Simulation summary

Formula, Case, Functional, Remark, Result
the aqueous cleavage of the Ga-P bond of Ga(OH)2(H2O)-PH2 (a cluster model of GaP) by OH⁻, "1 further explicit water, etchant at 1 mol/L, hydrolysis", DLPNO-CCSD(T)/CBS//B3LYP-D4 plus ωB97M-V/SMD solvation, "this method missed its lab check; in ωB97M-V/SMD it lies below a neighboring minimum, so is no barrier from that side; includes the metal's uptake of water; the metal may hold too few waters; with so few waters the separated reactants lie too high, so the etchant seems too reactive", "relative free energy of the second transition structure (H transfer) at 25 °C, with the sum of the isolated reactants set to zero -2.3 kJ/mol"
the aqueous cleavage of the Si-Si bond of Si(SiH3)2(OH)-SiH3 (a cluster model of silicon) by HF2⁻, "3 further explicit waters, etchant at 1 mol/L, associative path", ωB97M-V/SMD//B3LYP-D4, "this method missed its lab check; no saddle was found, so a constrained structure stands in for it", ΔG(separated reactants → TS2) for Si–Si bond cleavage at 25 °C 74.3 kJ/mol
Si–O bond cleavage in Si(OH)F₂-OSiH₃ (a cluster model of SiO₂) by H₃PO₄ in aqueous solution, "with 3 extra explicit water molecules and 1 M etchant, via an associative route", PBE0-D3(BJ)/SMD//B3LYP-D4, "this method missed its lab check; in ωB97M-V/SMD it lies below a neighboring minimum, so is no barrier from that side", "relative free energy of the second transition structure (H transfer) at 25 °C, with the sum of the isolated reactants set to zero 41.7 kJ/mol"
oxidation of the Ge–Si bond in the SiGe cluster model Ge(GeH₃)(SiH₃)(OH)-SiH₃ by H₂O₂ in aqueous solution, "microsolvated by 3 additional H2O, c(etchant) = 1 mol/L, oxidation in multiple steps", ωB97M-V/SMD//B3LYP-D4, "this method missed its lab check; no saddle was found, so a constrained structure stands in for it", "ΔG_TS2 relative to the free reactants (Ge-Si breaking, T = 25 °C) 47.7 kJ/mol"
aqueous cleavage of the Si-N bond of SiF3-NHSiH3 (a cluster model of silicon nitride) by water (helped by acetic acid), "with 3 extra explicit water molecules and 1 M etchant, via an associative route", ωB97M-V/SMD//B3LYP-D4, "this method missed its lab check; in ωB97M-V/SMD it lies below a neighboring minimum, so is no barrier from that side", "relative free energy of the second transition structure (H transfer) at 25 °C, with the sum of the isolated reactants set to zero 7.0 kJ/mol"
"the aqueous cleavage of the Si-Si bond of SiH-Si at a corner of a ten-atom cage cut from silicon and capped with H, as on a (111) face (a cluster model of silicon) by F⁻", "3 further explicit waters, etchant at 1 mol/L, associative path", LC-ωPBE-D3(BJ)/SMD//B3LYP-D4, "this method missed its lab check; no saddle was found, so a constrained structure stands in for it", ΔG(separated reactants → TS2) for Si–Si bond cleavage at 25 °C 131.4 kJ/mol; ΔG‡ for Si-O bond formation via TS3 measured from the separated reactants at 25 °C 132.9 kJ/mol
Ge–H oxidation reaction of GeH(GeH₃)(OH)-H (a model cluster for germanium) with the HO₂⁻ ion in aqueous solution, "microsolvated by 3 additional H2O, c(etchant) = 1 mol/L, oxidation in multiple steps", ωB97M-V/SMD//B3LYP-D4, "this method missed its lab check; probably too high, as this functional overestimates saddles with a long O-O bond", "Gibbs free energy of TS2 (H–O bond formation, Ge–H and O–O bond cleavage) relative to the separated reactants at 25 °C 112.1 kJ/mol"
"breaking of the Ge-Si bond in a cluster model of SiGe, GeHF₂-SiH₃, on reaction with OH⁻ in the aqueous phase", "with 3 extra explicit water molecules and 1 M etchant, via an associative route", ωB97M-V/SMD//B3LYP-D4, "this method missed its lab check; no saddle was found, so a constrained structure stands in for it", "ΔG_TS2 relative to the free reactants (Ge-Si breaking, T = 25 °C) 81.8 kJ/mol"
"the aqueous cleavage of the Si-Si bond of Si(OH)-Si at a corner of a ten-atom cage cut from silicon and capped with H, as on a (111) face (a cluster model of silicon) by HF2⁻", "3 further explicit waters, etchant at 1 mol/L, associative path", ωB97M-V/SMD//B3LYP-D4, "this method missed its lab check; no saddle was found, so a constrained structure stands in for it", free-energy change at 25 °C on going from the separated reactants to the second transition state (in which Si–Si breaks and H is transferred) 62.7 kJ/mol
aqueous cleavage of the Si-O bond of Si(CH2Cl)(OH)2-OSiH3 (a cluster model of a low-k film or a silane's monolayer) by HF, "with 3 extra explicit water molecules and 1 M etchant, via an associative route", LC-ωPBE-D3(BJ)/SMD//B3LYP-D4, "this method missed its lab check; in ωB97M-V/SMD it lies below a neighboring minimum, so is no barrier from that side", "relative free energy of the second transition structure (H transfer) at 25 °C, with the sum of the isolated reactants set to zero 45.6 kJ/mol; Gibbs free energy of TS3 (Si-O bond cleavage) relative to the separated reactants at 25 °C 47.3 kJ/mol"
water-induced Si–Ge bond scission in aqueous SiH(GeH₃)(OH)-GeH₃ (a molecular model of SiGe), "direct pathway with no adduct intermediate, in pure water, 3 extra water molecules treated explicitly", ωB97M-V/SMD//B3LYP-D4, "this method missed its lab check; in ωB97M-V/SMD it lies below a neighboring minimum, so is no barrier from that side", "relative free energy of the second transition structure (H transfer) at 25 °C, with the sum of the isolated reactants set to zero 58.6 kJ/mol"
water-induced Ga–P bond scission in aqueous Ga(OH)₂(H₂O)-PH₂ (a molecular model of GaP), "3 extra explicit H2O, pure water, hydrolysis reaction", ωB97M-V/SMD//B3LYP-D4, "this method missed its lab check; in ωB97M-V/SMD it lies below a neighboring minimum, so is no barrier from that side; includes the metal's uptake of water; the metal may hold too few waters", "ΔG_TS2 relative to the free reactants (Ga-P breaking, T = 25 °C) 5.6 kJ/mol"
aqueous cleavage of the Ge-O bond of Ge(OH)3-OSiH3 (a cluster model of SiGe's oxide) by HF2⁻ with NH4⁺, "extra explicit H2O: 3, etchant: 1 mol/L, preassociated, mechanism: associative", ωB97M-V/SMD//B3LYP-D4, "this method missed its lab check; in ωB97M-V/SMD it lies below a neighboring minimum, so is no barrier from that side", "relative free energy of the second transition structure (H transfer) at 25 °C, with the sum of the isolated reactants set to zero 13.8 kJ/mol"
wet-chemical oxidation of the Ge-Ge bond in a Ge(OH)₃-GeH₃ cluster representing germanium by aqueous HO₂⁻, "microsolvated by 3 additional H2O, c(etchant) = 1 mol/L, oxidation in multiple steps", ωB97M-V/C-PCM//B3LYP-D4, "this method missed its lab check; probably too high, as this functional overestimates saddles with a long O-O bond", "free energy of the second transition state (formation of the Ge-O bond, cleavage of the Ge-Ge and O-O bonds and 2 hydrogen transfers) with respect to the isolated reactants at 25 °C 58.4 kJ/mol"
aqueous Ge–Ge hydrolysis of the germanium model cluster Ge(GeH₃)F₂–GeH₃, "direct pathway with no adduct intermediate, in pure water, 3 extra water molecules treated explicitly", ωB97M-V/SMD//B3LYP-D4, "this method missed its lab check; in ωB97M-V/SMD it lies below a neighboring minimum, so is no barrier from that side", "relative free energy of the second transition structure (H transfer) at 25 °C, with the sum of the isolated reactants set to zero 129.3 kJ/mol"
the aqueous cleavage of the Si-C bond of Si(OH)3-CH2CH2SiH3 (a cluster model of SiC or SiCO) by acid hydrolysis with H3O⁺, "3 further explicit waters, etchant at 1 mol/L, dissociative path", r2SCAN-D4/SMD//B3LYP-D4, "this method missed its lab check; no saddle was found, so a constrained structure stands in for it; probably too high, as the hydronium must stay beside the bond", "ΔG(TS2, Si–O formation + H transfer) vs. separated reactants at 25 °C 104.8 kJ/mol"
the aqueous cleavage of the Ge-O bond of GeH(GeH3)2-OH (a cluster model of germanium) by HCl, "3 further explicit waters, etchant at 1 mol/L, its parts already together, associative path", PBE0-D3(BJ)/SMD//B3LYP-D4, "this method missed its lab check; no saddle was found, so a constrained structure stands in for it", "ΔG_TS2 relative to the free reactants (Ge-O breaking, T = 25 °C) -3.6 kJ/mol"
the aqueous cleavage of the In-Sb bond of InCl2(H2O)-SbH2 (a cluster model of InSb) by acid hydrolysis with H3O⁺, "3 further explicit waters, etchant at 1 mol/L, hydrolysis", LC-ωPBE-D3(BJ)/SMD//B3LYP-D4, "this method missed its lab check; no saddle was found, so a constrained structure stands in for it; includes the metal's uptake of water; the metal may hold too few waters", "ΔG_TS2 relative to the free reactants (In-Sb breaking, T = 25 °C) 49.8 kJ/mol"
reaction of H₃O⁺(aq) with the GaAs model cluster Ga(OH)₂(H₂O)-AsH₂ that hydrolyzes the Ga–As bond, "1 further explicit water, etchant at 1 mol/L, hydrolysis", ωB97M-V/C-PCM//B3LYP-D4, "this method missed its lab check; the vibrations don't confirm a saddle; includes the metal's uptake of water; the metal may hold too few waters; with so few waters the separated reactants lie too high, so the etchant seems too reactive", "ΔG_TS2 relative to the free reactants (Ga-As breaking, T = 25 °C) 5.5 kJ/mol"
"the aqueous cleavage of the Si-O bond of SiH-O at a corner of the cage Si4O6, whose other corners bear H (a cluster model of hydrogen silsesquioxane) by HF with H3O⁺", "3 further explicit waters, etchant at 1 mol/L, its parts already together, associative path", r2SCAN-D4/SMD//B3LYP-D4, "this method missed its lab check; in ωB97M-V/SMD it lies below a neighboring minimum, so is no barrier from that side", free energy at 25 °C of the transition state TS2 for Si–O cleavage with 2-fold H transfer relative to the reactants at infinite separation 28.6 kJ/mol
acidic hydrolysis of Si(NH₂)(OH)₂-OSiH₃ (a SiON cluster model) at the Si-O bond by H₃O⁺ in aqueous solution, "with 3 extra explicit water molecules and 1 M etchant, via an associative route", LC-ωPBE-D3(BJ)/SMD//B3LYP-D4, "this method missed its lab check; in ωB97M-V/SMD it lies below a neighboring minimum, so is no barrier from that side", "relative free energy of the second transition structure (H transfer) at 25 °C, with the sum of the isolated reactants set to zero -3.0 kJ/mol"
silicon oxidation by aqueous H₂O₂ in the cluster approximation (Si-Si bond of SiH₂(OH)-Si(SiH₃)₃), "microsolvated by 3 additional H2O, c(etchant) = 1 mol/L, oxidation in multiple steps", ωB97M-V/C-PCM//B3LYP-D4, "this method missed its lab check; in ωB97M-V/SMD it lies below a neighboring minimum, so is no barrier from that side", "ΔG(TS2, 2 H transfers) vs. separated reactants at 25 °C 78.1 kJ/mol"
F⁻ attack in aqueous solution that breaks the Si–Si bond of SiHF-Si on a (100)-type edge of a ten-atom silicon cage passivated with hydrogen, "with 3 extra explicit water molecules and 1 M etchant, via an associative route", ωB97M-V/C-PCM//B3LYP-D4, "this method missed its lab check; no saddle was found, so a constrained structure stands in for it", ΔG(separated reactants → TS2) for Si–Si bond cleavage at 25 °C 33.5 kJ/mol
Si–N bond-breaking reaction between H₂SO₄ and Si(NH₂)₃-NHSiH₃ (silicon nitride in the cluster approximation) under aqueous conditions, "extra explicit H2O: 3, etchant: 1 mol/L, preassociated, mechanism: associative", ωB97M-V/SMD//B3LYP-D4, "this method missed its lab check; in ωB97M-V/SMD it lies below a neighboring minimum, so is no barrier from that side", "relative free energy of the second transition structure (H transfer) at 25 °C, with the sum of the isolated reactants set to zero -50.1 kJ/mol; ΔG‡ of TS5 measured from the separated reactants (H-transfer step, 25 °C) -80.0 kJ/mol; Gibbs energy of the sixth transition state relative to the separated reactants (H transfer, 25 °C) -76.1 kJ/mol"
Si–Ge bond cleavage in SiH(SiH₃)₂-GeH₃ (a cluster model of SiGe) by HF in aqueous solution, "with 3 extra explicit water molecules and 1 M etchant, via an associative route", LC-ωPBE-D3(BJ)/SMD//B3LYP-D4, "this method missed its lab check; no saddle was found, so a constrained structure stands in for it; in ωB97M-V/SMD it lies below a neighboring minimum, so is no barrier from that side", "ΔG_TS2 relative to the free reactants (Si-Ge breaking, T = 25 °C) 118.7 kJ/mol"
the aqueous cleavage of the Ge-Ge bond of Ge(GeH3)(OH)2-GeH3 (a cluster model of germanium) by water (helped by F⁻), "3 further explicit waters, etchant at 1 mol/L, direct path with no adduct", ωB97M-V/SMD//B3LYP-D4, "this method missed its lab check; in ωB97M-V/SMD it lies below a neighboring minimum, so is no barrier from that side", "relative free energy of the second transition structure (H transfer) at 25 °C, with the sum of the isolated reactants set to zero 112.4 kJ/mol"
Si–Si bond cleavage by water in the Si cluster model SiH₂(OH)-SiH₃ in the aqueous phase, "direct pathway with no adduct intermediate, in pure water, 3 extra water molecules treated explicitly", LC-ωPBE-D3(BJ)/SMD//B3LYP-D4, "this method missed its lab check; in ωB97M-V/SMD it lies below a neighboring minimum, so is no barrier from that side", "ΔG(TS2, 2 H transfers) vs. separated reactants at 25 °C 89.7 kJ/mol"
"GeH(SiH₃)₂-GeH₃/HF₂⁻ etch reaction (SiGe cluster model, Ge-Ge bond breaking, aqueous)", "3 extra explicit H2O, [etchant] = 1 M, direct route, no adduct", LC-ωPBE-D3(BJ)/SMD//B3LYP-D4, "this method missed its lab check; no saddle was found, so a constrained structure stands in for it; a structure keeps a stray imaginary mode", "ΔG(TS2, Ge–O formation + H transfer) vs. separated reactants at 25 °C 172.3 kJ/mol"
aqueous cleavage of the Si-O bond of Si(OSi(OH)3)2(OH)-OSi(OH)3 (a cluster model of SiO2) by acid hydrolysis with H3O⁺, "with 3 extra explicit water molecules and 1 M etchant, via an associative route", ωB97M-V/SMD//B3LYP-D4, "this method missed its lab check; in ωB97M-V/SMD it lies below a neighboring minimum, so is no barrier from that side; probably too high, as the hydronium must stay beside the bond", "relative free energy of the second transition structure (H transfer) at 25 °C, with the sum of the isolated reactants set to zero 91.3 kJ/mol"
the aqueous oxidation of the Si-Si bond of Si(SiH3)2(OH)-SiH3 (a cluster model of silicon) by HO2⁻, "1 further explicit water, etchant at 1 mol/L, multistep oxidation", ωB97M-V/C-PCM//B3LYP-D4, "this method missed its lab check; the vibrations don't confirm a saddle; with so few waters the separated reactants lie too high, so the etchant seems too reactive", "free energy of the second transition state (Si–O bond forming, Si–Si and O–O bonds breaking, hydrogen transfer) with respect to the isolated reactants at 25 °C -16.9 kJ/mol"
reaction of H₃O⁺(aq) with the SiO₂ model cluster Si(OH)₂F-OSiH₃ that hydrolyzes the Si–O bond, "1 further explicit water, etchant at 1 mol/L, associative path", ωB97M-V/C-PCM//B3LYP-D4, "this method missed its lab check; a structure keeps a stray imaginary mode; with so few waters the separated reactants lie too high, so the etchant seems too reactive", Gibbs free energy of TS2 (Si–O bond cleavage with H transfer) relative to the separated reactants at 25 °C 78.1 kJ/mol
Ti–O bond cleavage in Ti(OH)₃-OTi(OH)₃ (a cluster model of TiO₂) by H₂SO₄ in aqueous solution, "3 more waters included explicitly, 1 mol dm⁻³ etchant with its components already associated, metal first takes up the new ligand", ωB97M-V/SMD//B3LYP-D4, "this method missed its lab check; in ωB97M-V/SMD it lies below a neighboring minimum, so is no barrier from that side; includes the metal's uptake of water; the metal may hold too few waters; forms with a further bridge, which can be much lower, were left out", "ΔG_TS2 relative to the free reactants (Ti-O breaking, T = 25 °C) -16.2 kJ/mol"